amorphous Ga2O3, O atom (neighbours Ga at 1.87 Å (which has 4 O), Ga at 1.88 Å (4 O), Ga at 1.92 Å (4 O); 2.56 Å from the defect) at an O vacancy holding one H (charge +1; as H on metal; the missing O was bonded to 3 Ga; nearest metals Ga at 1.9 Å, Ga at 2.2 Å, Ga at 2.6 Å, Ga at 2.7 Å and Ga at 2.9 Å); r2SCAN meta-GGA (remark: such values missed their lab check; a learned potential made the glass); oxygen-17 quadrupolar coupling C_Q 6.20 MHz; EFG tensor asymmetry 0.14
second transition state in the aqueous cleavage of the Hf-N bond of HfF3-NH2 (a cluster model of the oxidised surface of a nitride of Hf) by HF with H3O⁺, 3 further explicit waters, etchant at 1 mol/L, its parts already together, a path on which the metal first binds the new group; at this point: Hf-N breaks and 2 H transfers; B3LYP-D4/C-PCM; r(Hf–N_leaving) 3.053 angstrom; imaginary-mode frequency νi (magnitude) 161 cm⁻¹
wurtzite aluminum nitride (P63mc, #186), boron–zirconium defect pair (B_{Al}–Zr_{Al}), charge -1, spin 1, about Cs symmetry, nucleus: Al with 4 N at 1.83 to 1.92 Å, 3.45 Å from the atom with the most spin, mean of 2 alike; DD-PBE0 on HSE06 geometries (remark: sensitive to the k-mesh); quadrupole coupling constant CQ(²⁷Al) -6.00 MHz; Voronoi spin population of the atom 0.015 electrons
amorphous In-Ga oxide (In:Ga = 2:1), O atom (bonded to 2 In and 2 Ga at 1.94 to 2.23 Å), defect-free, quenched sample 5; LAK on r²SCAN geometries (remark: such values missed their lab check; a learned potential made the glass); oxygen-17 quadrupolar coupling C_Q -2.45 MHz